DFT results

rev-vdW-DF2 predicts that the band of the umbrella of CH3 bonded to N (2 modes per cell) at the reacting site before the step SiMe3* → SiMe2* + Me* (earlier: SiMe3(NMe2) dissociates at its bond to NMe2) on bare Ru(0001) (1.0 nm² cell) (remark: such values missed their lab check in r2SCAN+rVV10) has a harmonic wavenumber (intensity-weighted mean) of 1406 cm-1.
r²SCAN+rVV10 predicts that the band of the Si-N stretch of NH2 bonded to Si (the higher in wavenumber of 2 such; 2 modes per cell) at the reacting site after the step N-H* + Hf(NEtMe)4 → N-Hf(NEtMe)3* + HNEtMe on β-Si3N4(0001) with 6.0 NH2 and 6.0 NH per nm² (1.5 nm² cell) (remark: such values missed their lab check in r2SCAN+rVV10; the product may have lower forms) has a harmonic wavenumber (intensity-weighted mean) of 859 cm-1 and a harmonic wavenumber with D in place of H of 818 cm-1.
rev-vdW-DF2 predicts that the band of the antisymmetric Mo-F stretch of F bonded to Mo (one mode per cell) at the reacting site after the step O-H* + O-MoF5* → (O)2MoF4* + HF (earlier: MoF6 binds at O-H and loses F as HF) on (0001)-oriented α-Al2O3 with a hydroxylated surface (15.3 bridging OH sites/nm²) (1.4 nm² per periodic cell) (remark: such values missed their lab check in r2SCAN+rVV10; the product may have lower forms; less sure, as it couples to atoms that were held) has a harmonic wavenumber of 438 cm-1.
r²SCAN gives a magnesium–indium defect pair (Mg_Ga–In_Ga) in wurtzite GaN [P63mc] (charge -1, Cs symmetry, local vibrational mode: the 3rd highest of 3, in a phonon gap) (remark: its lab check passed, but had no case like this) a harmonic wavenumber of 365 cm-1 and a harmonic wavenumber (²⁶Mg in place of ²⁴Mg at the defect's Mg) of 360 cm-1.
r²SCAN+rVV10 predicts that the band of the Si-N stretch of N bonded to two C and Si (mixed with the symmetric N-C stretch of CH3 bonded to N; one mode per cell) at the reacting site after the step SiMe3(NMe2) → SiMe3* + NMe2* on p(2×2) asymmetric-dimer phase of bare Si(100) (1.2 nm² per periodic cell) (remark: the product may have lower forms) has a harmonic wavenumber of 669 cm-1 and a harmonic wavenumber with D in place of H of 625 cm-1.
RPBE at r²SCAN's lattice predicts that a hydrogen–silicon defect pair (H_i–Si_In) in zinc-blende InP [F-43m] (charge 0, C3v symmetry, local vibrational mode: the 3rd highest of 7, 2-fold degenerate) has a harmonic wavenumber (64-site cell, one k-point) of 431 cm-1.
GGA-PBEsol gives the band of the bend of OH bonded to Ga and In (the 2nd highest in wavenumber of 3 such; one mode per cell) at the reacting site after the step O-H* + O-SiH2(NEt2)* → (O)2SiH2* + HNEt2 (earlier: SiH2(NEt2)2 binds at O-H and loses NEt2 as HNEt2) on a-InGaZnO4 (6.9 OH/nm²) (1.2 nm² per periodic cell) (remark: such values missed their lab check in r2SCAN+rVV10; one small patch, and a learned potential made the glass; the product may have lower forms) a harmonic wavenumber of 924 cm-1.
GGA-PBEsol gives the band of the antisymmetric Hf-N stretch of N bonded to two C and Hf (mixed with the N-C stretch of CH2 bonded to C and N; rock of CH3 bonded to N; one mode per cell) at the reacting site after the step O-H* + Hf(NEtMe)4 → O-Hf(NEtMe)3* + HNEtMe on Ge(100)-2×1 saturated with one OH and one H per dimer (OH groups aligned on one side of the row) (1.3 nm² per periodic cell) (remark: the product may have lower forms) a harmonic wavenumber of 497 cm-1.
HSE06 at r²SCAN's lattice gives a vacancy–aluminum defect pair (V_O–Al_Si) in zircon-type HfSiO4 (charge +1, Cs symmetry, local vibrational mode: the 2nd highest of 2, mostly of atoms other than the defect's Al, in a phonon gap) (remark: its lab check passed, but had no case like this) a harmonic wavenumber of 847 cm-1.
HSE06 at r²SCAN's lattice gives a hydrogen–aluminum defect pair (H_i–Al_Si) in zinc-blende SiC (3C polytype, charge 0, Cs symmetry, local vibrational mode: the highest of 3, mainly a stretch of C-H) (remark: rough, as the stretch pulls hard on its neighbours) a harmonic wavenumber of 2868 cm-1.
GGA-PBEsol predicts that the band of the rock of CH3 bonded to C (mixed with the C-C stretch of CH3 bonded to C; 2 modes per cell) at the reacting site after the step O-H* + Ru(EtCp)(dmpd) → O-Ru(EtCp)* + Hdmpd (dmpd = 2,4-dimethylpentadienyl) on OH-terminated α-cristobalite SiO2(101) with 4.9 single Si-OH groups per nm² (1.6 nm² per periodic cell) (remark: such values missed their lab check in r2SCAN+rVV10; the product may have lower forms) has a harmonic wavenumber (intensity-weighted mean) of 1047 cm-1.
rev-vdW-DF2 predicts that the band of the bend of OH bonded to three Y (the lower in wavenumber of 2 such; one mode per cell) at the reacting site before the step O-H* + SiMe3(NMe2) → O-SiMe3* + HNMe2 on bixbyite Y2O3(111) hydroxylated to 3.1 bridging OH groups per nm² (1.9 nm² per periodic cell) (remark: such values missed their lab check in r2SCAN+rVV10) has a harmonic wavenumber of 491 cm-1.
rev-vdW-DF2 predicts that the band of the antisymmetric deformation of CH3 bonded to Si (2 modes per cell) at the reacting site before the step F* + SiMe3* → SiMe3F (earlier: SiMe3F dissociates at its bond to F) on pristine Mo(110) slab (1.1 nm² per periodic cell) (remark: such values missed their lab check in r2SCAN+rVV10) has a harmonic wavenumber (intensity-weighted mean) of 1397 cm-1.
r²SCAN+rVV10 predicts that the band of the O-H stretch of OH bonded to three Mg (2 modes per cell) at the reacting site after the step O-H* + Hf(NMe2)4 → O-Hf(NMe2)3* + HNMe2 on hydroxylated MgO(111) at a bridging-OH coverage of 13.1 per nm² (0.9 nm² per periodic cell) (remark: such values missed their lab check in r2SCAN+rVV10; the product may have lower forms) has a harmonic wavenumber (intensity-weighted mean) of 3863 cm-1, an anharmonic wavenumber (Morse estimate) of 3675 cm-1 and a harmonic wavenumber with D in place of H of 2813 cm-1.
HSE gives a nitrogen–carbon defect pair (N_S–C_S) in 2H-WS2 [P63/mmc] (2H polytype, at the measured lattice, charge -1, C3v symmetry, local vibrational mode: the highest of 4, 2-fold degenerate) a harmonic wavenumber of 775 cm-1.
r²SCAN gives Hf on Zr's site next to Si on Zr's site in monoclinic ZrO2 [P21/c] (charge 0, C1 symmetry, local vibrational mode: the 3rd highest of 3) (remark: its lab check passed, but had no case like this; the structure may be metastable in r2SCAN; may lie within the host's longitudinal optical band) a harmonic wavenumber of 835 cm-1 and a harmonic wavenumber (³⁰Si in place of ²⁸Si at the defect's Si) of 825 cm-1.